An O atom (bonded to 2 In and 1 Zn; 2.91 Å from the defect) at an O vacancy (charge 0; the missing O was bonded to 2 In, 1 Ga and 1 Zn; nearest metals In at 1.8 Å, Zn at 1.9 Å, Ga at 2.2 Å, In at 2.7 Å and Zn at 3.2 Å) in amorphous form of InGaZnO4 was studied in HSE06 on r2SCAN geometries (remark: such values missed their lab check; a learned potential made the glass), where its C_Q (e²qQ/h) of ¹⁷O equals 5.56 MHz.